* α-cristobalite SiO₂(101) surface with 4.9 single silanol groups per nm², band of the scissor of SiH2 bonded to two O (one mode per cell) at the reacting site after the step O-SiH2I* + H2O → O-SiH2(OH)* + HI (earlier: SiH2I2 binds at O-H and loses I as HI), cell covering 1.6 square nanometres: DFT (PBEsol) (remark: not checked against measurements; the product may have lower forms) IR intensity per cell with the field normal to the surface 85 km/mol
* hydroxylated monoclinic HfO2(-111), with 2.3 terminal OH and 2.3 bridging OH per nm², band of the bend of OH bonded to two Hf (one mode per cell) at the reacting site after the step OH* + MeSO3H → O3SMe* + H2O, 1.3 nm² cell: r2SCAN+rVV10 (remark: not checked against measurements; the product may have lower forms) IR intensity per cell with the field normal to the surface 11 km/mol
* amorphous Al2O3 with 7.2 OH per nm², band of the symmetric Si-C stretch of CH3 bonded to Si (mixed with the Al-O stretch of O bonded to Al and Si; one mode per cell) at the reacting site after the step O-H* + SiMe3(NMe2) → O-SiMe3* + HNMe2, 1.1 nm² cell: rev-vdW-DF2 (remark: not checked against measurements; one small patch, and a learned potential made the glass; the product may have lower forms) IR intensity per cell with the field normal to the surface 4.9 km/mol
* bare Si(001)-2×1, band of the bend of SiH bonded to three Si (2 modes per cell) at the reacting site after the step H2O(g) → OH* + H* (at the two atoms of one dimer (bare Si and bare Si)), cell covering 2.4 square nanometres: rev-vdW-DF2 (remark: not checked against measurements; the product may have lower forms) IR intensity per cell with the field normal to the surface 0.7 km/mol
* amorphous InGaZnO4 with 6.9 OH per nm², band of the O-H stretch of OH bonded to Ga (one mode per cell) at the reacting site before the step O-H* + O-Si(SiCl3)Cl2* → (O)2Si(SiCl3)Cl* + HCl (earlier: Si2Cl6 binds at O-H and loses Cl as HCl; SiCl3 = trichlorosilyl), 1.2 nm² cell: rev-vdW-DF2 (remark: not checked against measurements; one small patch, and a learned potential made the glass) IR intensity per cell with the field normal to the surface 3.0 km/mol